Simulation summary

Task: estimate the r²SCAN result for AlMgCa2 (Fm-3m).
Answer: ε_1 at 633 nm -1.7 and imaginary part of the dielectric constant at a wavelength of 633 nm 20

Task: estimate the r²SCAN result for VMn2Ga5 (I4/mmm).
Answer: ε_1 at 633 nm 5.7 and imaginary part of the dielectric constant at a wavelength of 633 nm 30

Task: estimate the r²SCAN result for Ga3Ru2Ca (P6/mmm).
Answer: ε_1 at 633 nm 1.7 and imaginary part of the dielectric constant at a wavelength of 633 nm 11

Task: estimate the r²SCAN result for CuMg2N (Cmcm).
Answer: ε_1 at 633 nm 2.4 and imaginary part of the dielectric constant at a wavelength of 633 nm 8.8